## InGaZnO₄ (amorphous, quench rate = 270 K/ps), Ga atom (bonded to 5 O; 3.65 Å from the defect) at an O vacancy (charge +2; the missing O was bonded to 1 In, 2 Ga and 1 Zn; nearest metals Ga at 2.1 Å, In at 2.2 Å, Ga at 2.3 Å, Zn at 2.4 Å and Ga at 3.6 Å)
r²SCAN results
remark: not checked against measurements; a learned potential made the glass; without the cell's charged background, about 0.2 eV higher per unit of positive charge; with the core hole its sign may differ
initial-state Ga 1s binding-energy shift (relative to its element's mean in the defect-free film): 0.31 eV
initial-state Ga 1s binding-energy shift (relative to the same atom without the defect): 0.22 eV